DFT results

Formula, Space group, Case, Method, Remark, Result, lab value
2H-molybdenum ditelluride, -, -2% isotropic strain within the (0001) plane, rev-vdW-DF2, -, theoretical band gap 0.67 eV, "unstrained MoTe2 (2H, P63/mmc): band gap = 1.0 eV (bulk, indirect)"
columbite titanium dioxide, -, shear strain of +1.8% between the [001] and [100] directions, r2SCAN meta-GGA, -, mean distance to the nearest neighbour 1.870 Å; shortest distance from O to its first shell of neighbours 1.865 Å; longest distance from O to its first shell of neighbours 2.105 Å, -
La6AsPSe4, "C2/m, No. 12", -, r2SCAN meta-GGA, -, lattice constant a 22.50 Å; lattice constant b 4.316 Å; lattice constant c 7.492 Å; density 6.073 g/cm³; mean distance to the nearest neighbour 3.024 Å; β of the conventional cell 109.4 °, -
Li2Nb2Se3S, P3m1, -3% uniaxial strain along [11-20], HSE06 hybrid DFT, -, "theoretical smallest direct gap 1.672 eV; energy relative to the unstrained cell 8.463 meV/atom; uniaxial stress, positive in tension -5.372 GPa", -
PbCdGeO4, "Pmc21, No. 26", same cell size and shape as CdSnGeO4, r2SCAN+rVV10, doubtful: the gap is so narrow that the bands may be crossed or inverted, theoretical smallest direct gap 0.210 eV, -
Ta2ZrHfSi2, "Fmm2, No. 42", -, r2SCAN meta-GGA, -, resistivity at 300 K 27.1 μΩ cm, -
AgLaSb, "P-6m2, No. 187", -, r2SCAN meta-GGA, -, energy of formation -0.84 eV per atom, -
L12 Ni3Au, -, same cell size and shape as AuCu3, r2SCAN+SOC, -, "density of states within about 0.2 eV of the Fermi level 1.432 states/eV per atom; largest spin moment on one atom 0.734 μB; largest orbital moment on one atom, in size 0.050 μB", -
CdSrBaAs2, "Cmc21, No. 36", -, DD-PBE0, -, theoretical smallest direct gap 1.099 eV, -
wurtzite boron phosphide, "P63mc, No. 186", -2.4% uniaxial deformation along [0001], GFN1-xTB (tight binding), -, "energy relative to the unstrained cell 9.258 meV/atom; uniaxial stress, positive in tension -10.53 GPa", -
Pb3Ge5, "Amm2, No. 38", same cell size and shape as Sn3Ge5, r2SCAN meta-GGA, without LO-TO splitting, top optical phonon 254 cm⁻¹, -
AlZnAgSc, "F-43m, No. 216", +2% isotropic strain within the (001) plane, DFT (PBEsol), "doubtful: the average over energy may be far from the value at the Fermi level itself, and can even change the other way", density of states within about 0.2 eV of the Fermi level 0.316 states/eV per atom, -
Cd3MnO4, "Pmmm, No. 47", -, MACE-MPA-0 (machine-learned potential), not the ground state, shear modulus (Hill average) 46.95 GPa; Young's modulus (Hill average) 126.2 GPa; Poisson's ratio (Hill average) 0.344; longitudinal speed of sound in a polycrystal 5.237 km/s; transverse speed of sound in a polycrystal 2.553 km/s; elastic Debye temperature 361.8 K, -
Cd4MgTe5, "I-4m2, No. 119", -, DFT-LDA, -, mean electron mass 0.08 electron masses, -
CaSrNI, "P-3m1, No. 164", -1% isotropic strain within the (0001) plane, DFT (PBEsol), -, "energy relative to the unstrained cell 1.859 meV/atom; mean in-plane stress, positive in tension -1.263 GPa", -
In4NSbAs2, "Pm, No. 6", -, HSE06 hybrid DFT, -, volume 26.0 Å³ per atom, -
Au6TaNbS8, P-4m2, -, r2SCAN+D3(BJ), -, theoretical band gap 0.72 eV, -
3C-SiC, F-43m, +2.25% shear strain between [110] and [001], DD-RSH-CAM, -, theoretical smallest direct gap 5.833 eV, "unstrained SiC (cubic, F-43m): smallest direct gap = 6.0 eV (300 K)"
GaAlMg3O6, "R3m, No. 160", -, r2SCAN meta-GGA, -, density 3.716 g/cm³; mean distance to the nearest neighbour 1.936 Å; lattice constant a 3.178 Å; lattice constant c 40.70 Å; mean distance from the Al site to its 6 nearest neighbours 2.046 Å, -
Co2MnGe, "Fm-3m, No. 225", at a pressure of 7.5 GPa, r2SCAN meta-GGA, -, volume 11.1 Å³ per atom, -
TaYN2O, "Pmc21, No. 26", -, DFT (PBEsol), -, lowest optical phonon at the zone centre (negative if imaginary) 88.81 cm⁻¹; mean electronic relative permittivity 8.882; long-wavelength refractive index (mean over directions) 2.980, -
ScSnTe, P4/nmm, -1% biaxial strain in the (001) plane, DFT-LDA, -, "density of states within about 0.2 eV of the Fermi level 0.471 states/eV per atom; energy relative to the unstrained cell 2.678 meV/atom; mean in-plane stress, positive in tension -1.893 GPa", -
L12 YAl3, Pm-3m, -, HSE06 hybrid DFT, doubtful: it includes the strain energy of another functional's geometry, energy relative to the P63/mmc structure 18.10 meV/atom, -
O, Cmcm, at 3 GPa, HSE06+D3, -, theoretical band gap 2.07 eV, -